Simulation summary

formula  symmetry  system  theory  remark  result
amorphous Si3N4 surface terminated with 4.3 NH2 and 4.3 NH per nm²  -  etch step (*N)3SiF + HF(g) → (*N)2SiF2 + *NH (HF breaking the Si-N back bond), 1.16 nm² slab cell, reaction at the Si with starting bonds of 1.60 Å to F and 1.73, 1.76 and 1.78 Å to N, of which the 1.78 Å one is cleaved  transition-state theory on HSE06-D3(BJ)//r2SCAN+rVV10  r2SCAN+rVV10 missed its lab check on barriers; its edge-sharing tetrahedra may be unusually reactive; one patch of a glass that a learned potential made; one site of one small amorphous model; the surface is metastable, as it has a lower form  log10 of the rate of crossing the barrier in s⁻¹ (from the gas at 1 Torr, per free site, 250 °C) -3.0; log10 of the rate of crossing the barrier in s⁻¹ (from the gas at 1 Torr, per free site, 600 °C) -0.8; log10 of the rate constant of crossing the barrier in s⁻¹ (from the adsorbed state, 25 °C) -9.3; log10 of the rate constant of crossing the barrier in s⁻¹ (from the adsorbed state, 250 °C) -0.1; log10 of the rate constant of crossing the barrier in s⁻¹ (from the adsorbed state, 600 °C) 4.8
the gas-phase dissociative ionization e⁻ + SiS → Si + S⁺ + 2 e⁻  -  -  CCSD(T)//ωB97X-D3(BJ)  not checked against measurements  thermochemical threshold energy at 0 K 16.46 eV
Ge  Fd-3m  N on Ge's site at the extrinsic stacking fault on (111), charge +1  r2SCAN (VASP)  not checked against measurements  segregation energy (on the site nearest the fault plane, negative if bound) -0.001 eV; segregation energy (on the lowest site near the fault, negative if bound) -0.024 eV
monoclinic HfO2  P21/c  W on Hf's site, net spin 2 μB at charge 0 and 3 μB at charge -1  HISS  this method missed its lab check  transition level above valence band (0/-1) 5.49 eV; transition level below conduction band (0/-1) 1.09 eV